DFT results

Compound; Space group; Case; Functional; Remark; Result
4H-carborundum; -; O_C center, 4H polytype, C(h) site, q = +1, 1 unpaired electron, no phonon-carrier scattering, defect concentration 1×10²⁰ cm⁻³, directionally averaged; PBEsol (partly with r²SCAN force constants) + T-matrix and Boltzmann transport; "the same calculation in r2SCAN missed its lab check on dopants that give free carriers; leaves out scattering by the defect's spin or reorientation; from a small supercell, whose images affect the defect strongly"; κL (300 K, defect mass perturbation only) 421 W m-1 K-1
ZnInGaO4; R3m; N on O's site, ordered model, (3 Ga + 1 Zn)-coordinated O site, charge -1, no free-carrier scattering, 1e20 defects/cm³, averaged over directions; HSE06 (partly with r²SCAN force constants) + T-matrix and Boltzmann transport; "the same calculation in r2SCAN missed its lab check on dopants that give free carriers; the defect's scattering is probably a little low; the real, disordered material conducts heat much less well"; "phonon thermal conductivity kph at 300 K for a Casimir length of 20 nm 5.69 W m-1 K-1; phonon thermal conductivity kph at 300 K for a Casimir length of 100 nm 10.3 W m-1 K-1; phonon thermal conductivity kph at 300 K for a Casimir length of 1000 nm 17.4 W m-1 K-1"
α-aluminum(III) oxide; -; Mo_Al center, 1×10^20 uncharged defects per cm³, each with 3 unpaired electrons, mean over directions; r²SCAN + T-matrix and Boltzmann transport; "this method missed its lab check; leaves out scattering by the defect's spin or reorientation"; "κL (300 K, defect mass perturbation only) 31.7 W m-1 K-1; lattice thermal conductivity at 300 K with defect scattering from force-constant changes only 35.9 W m-1 K-1"
wurtzite aluminium nitride; -; Ca_Al center, charge state -1, free-carrier scattering neglected, defect concentration 1 × 10²⁰ cm⁻³, directionally averaged; HSE06 (partly with r²SCAN force constants) + T-matrix and Boltzmann transport; "the same calculation in r2SCAN missed its lab check on dopants that give free carriers; the defect's scattering is probably a little low"; lattice thermal conductivity at 300 K with defect scattering from force-constant changes only 176 W m-1 K-1